Simulation summary

Al(NMe2)3 adsorbed on amorphous HfO2 with 6.7 OH per nm² (coverage 0.84 per nm², reacted: AlC6H19N3 (with H from the surface, on Hf and O)) was studied in RPBE-D3//r²SCAN+rVV10 (remark: not checked against measurements; one small patch, and a learned potential made the glass; counts from the monomer, though the vapour can be largely dimers; other products may be lower), where its reaction energy for chemisorption from the gas, with reaction at the surface (negative = exothermic) equals -2.63 eV. Within HSE06-D3//r²SCAN+rVV10, SiF2(ads) on a-SiO2, OH site density 4.1 /nm² (coverage 0.69 per nm², reacted: its Si on 1 O and 1 Si, inserted into a surface bond, and in the surface 1 Si-O bond opened) (remark: the same calculation in r2SCAN+rVV10 missed its lab check; one small patch, and a learned potential made the glass; the surface is metastable, as it has a lower form; other products may be lower) is found to have a reaction energy for chemisorption from the gas, with reaction at the surface (negative = exothermic) of -1.75 eV. Within RPBE-D3//r²SCAN+rVV10, Sn(NMe2)4 adsorbed on Si(100)-(2×1), with one H on each dimer atom (coverage 0.85 per nm², reacted: split into SnC6H18N3 (on Si) and C2H6N (on Si), 1 Sn-N bond opened) (remark: not checked against measurements; other products may be lower) is found to have a reaction energy for chemisorption from the gas, with reaction at the surface (negative = exothermic) of -1.06 eV. Within HSE06-D3//r²SCAN+rVV10, an adsorbed N atom on Ge(100)-2×1 with each dimer capped by one OH and one H and all OH groups along one side of the row (coverage 0.78 per nm², reacted: NH (with H from the surface, on Ge)) (remark: not checked against measurements; other products may be lower) is found to have a reaction energy for chemisorption from the gas, with reaction at the surface (negative = exothermic) of -3.93 eV.